Computed values

C2Mo2NbSi2W (#156), superlattice period 1 + 1 / r2SCAN+rVV10 / near-Fermi-level density of states (DOS, window half-width ≈ 0.4 eV): 0.499 states/eV per atom
hafnium diselenide (HfSe2), sheet, bilayer, 180° twist, Se on top of Se / SevenNet-l3i5+D3(BJ) (machine-learned potential) / bilayer binding energy: 0.257 J/m^2
MoReSe8W2 (#187), superlattice period 2 + 2 / PBE+D3(BJ) / mean atomic volume: 19.6 Å³ per atom
Nb2PS2Sb (#8) / GGA-PBEsol (remark: doubtful: the average over energy may be far from the value at the Fermi level itself, and can even change the other way) / near-Fermi-level density of states (DOS, window half-width ≈ 0.4 eV): 0.414 states/eV per atom
SrCd2As2 (P-3m1) / r2SCAN meta-GGA / theoretical energy band gap: 0.65 eV
Cd3STeSe (Pmm2), 2 + 2 superlattice / RPBE (remark: doubtful: it includes the strain energy of another functional's geometry) / formation energy: -0.53 eV atom⁻¹
NbSeTe, sheet, two monolayers in the same orientation, selenium above tellurium / DFT-LDA / near-Fermi-level density of states (DOS, window half-width ≈ 0.2 eV): 1.047 states/eV per atom
C2K2Pt (#164) / GGA-PBEsol (remark: doubtful) / hole effective mass (harmonic mean over directions): 0.462 m0
HLaO2 (#11) / r2SCAN meta-GGA / mean atomic volume: 13.4 Å³ per atom
indium monotelluride (InTe), sheet, double layer, 180° relative rotation, Te facing a hollow of the other layer / HSE06 hybrid DFT / theoretical energy band gap: 1.50 eV
CNZr2 (#129) / DFT-LDA (remark: doubtful: it includes the strain energy of another functional's geometry) / formation energy: -1.60 eV atom⁻¹
C4HfNbTa2V2 (#7), superlattice period 2 + 2 / GGA-PBEsol / near-Fermi-level density of states (DOS, window half-width ≈ 0.4 eV): 0.329 states/eV per atom